Simulation summary

Calculations on the interface between InTi and a-Al₂O₃ with r²SCAN (remark: a learned potential made the glass) yield a work function of the parted electrode of 4.02 eV and a unrelaxed work of separation of 0.971 J/m².